Computed values

hybrid DFT (HSE06) predicts that I substituting for Te in Ag3SiTe4 (I-42m) (1 in 16) (remark: doubtful: it includes the strain energy of another functional's geometry) has a substitution energy E_sub of -0.62 eV.
PET-MAD-S 1.6 (machine-learned potential) predicts that a S-on-Sb substitution (S_Sb) (site 2 of 2) in trigonal Ga2PSb (P3m1) (1 in 8) has a substitution energy E_sub of -0.59 eV.
hybrid DFT (HSE06) gives a K-on-Ca substitution (K_Ca) (site 1 of 2) in rhombohedral AgCa2O6Ru (R3) (1 in 14) (remark: doubtful: the run may have ended in a false, metastable or unconverged electronic or spin state) a substitution energy E_sub of 4.79 eV.
DFT (PBEsol) gives an O-on-N substitution (O_N) in cubic AtH4N (P-43m) (1 in 8) a substitution energy E_sub of 3.15 eV.
DFT (r2SCAN) gives a Fe-on-Ir substitution (Fe_Ir) (site 2 of 2) in hexagonal CrIr6Ti (P-6m2) (1 in 18) a substitution energy E_sub of 0.47 eV.
PET-OMAD-S (machine-learned potential) predicts that an As-on-Te substitution (As_Te) (site 7 of 7) in monoclinic Hg6MgTe7 (Cm) (1 in 21) has a substitution energy E_sub of 0.81 eV.
hybrid DFT (HSE06) gives a Ti-on-Sc substitution (Ti_Sc) (site 2 of 2) in rhombohedral CdO6Sc2Sn (R3) (1 in 8) (remark: doubtful: it includes the strain energy of another functional's geometry) a substitution energy E_sub of 1.91 eV.
MACE-MPA-0 (machine-learned potential) gives an Al-on-In substitution (Al_In) in TiAl3-type InPd3 (I4/mmm) (1 in 8) a substitution energy E_sub of -0.54 eV.